{"compound": "P at the Σ5 (310)[001] symmetric tilt grain boundary in fcc Rh", "system": "one solute atom per 0.91 nm²", "method": "RPBE", "remark": "the same calculation in r2SCAN missed its lab check", "E_seg at the most favorable segregation site, relative to a substitutional site in bulk Rh (negative if bound) [eV]": -1.73}